formula; symmetry; theory; result
CoTaO4; P2/c; r²SCAN+U; "average QTAIM charge of Co 1.60 e; average QTAIM charge of Ta 3.03 e; average QTAIM charge of O -1.16 e"
SrLa3Au2; Pmc21; r²SCAN; "average QTAIM charge of Sr 1.22 e; average QTAIM charge of La 1.09 e; average QTAIM charge of Au -2.25 e"
Na2UF6; P-3; r²SCAN+U; "average QTAIM charge of Na 0.91 e; average QTAIM charge of U 2.90 e; average QTAIM charge of F -0.79 e"
Cu5Ag2; I4/mmm; r²SCAN; "average QTAIM charge of Cu 0.02 e; average QTAIM charge of Ag -0.05 e"
KCaH3; Pnma; r²SCAN; "average QTAIM charge of K 0.81 e; average QTAIM charge of Ca 1.50 e; average QTAIM charge of H -0.77 e"
MnMo2Se4S2; Cc; r²SCAN+rVV10; "average QTAIM charge of Mn 1.22 e; average QTAIM charge of Mo 1.06 e; average QTAIM charge of Se -0.52 e; average QTAIM charge of S -0.62 e"
MgZn4Co6O16; Cm; r²SCAN+U; "average QTAIM charge of Mg 1.76 e; average QTAIM charge of Zn 1.35 e; average QTAIM charge of Co 1.61 e; average QTAIM charge of O -1.05 e"
MoPt12Cu3; P4/mmm; r²SCAN; "average QTAIM charge of Mo 1.30 e; average QTAIM charge of Pt -0.23 e; average QTAIM charge of Cu 0.49 e"
Au5Ge2Te7; C2; r²SCAN+rVV10; "average QTAIM charge of Au -0.27 e; average QTAIM charge of Ge 0.39 e; average QTAIM charge of Te 0.08 e"
Ag2MgGeS4; Pmn21; r²SCAN; "average QTAIM charge of Ag 0.44 e; average QTAIM charge of Mg 1.68 e; average QTAIM charge of Ge 1.45 e; average QTAIM charge of S -1.00 e"
TiTaNb6; Amm2; r²SCAN; "average QTAIM charge of Ti 0.96 e; average QTAIM charge of Ta -0.35 e; average QTAIM charge of Nb -0.10 e"
Ba2Al2Si3; C2/m; r²SCAN; "average QTAIM charge of Ba 1.24 e; average QTAIM charge of Al 1.63 e; average QTAIM charge of Si -1.91 e"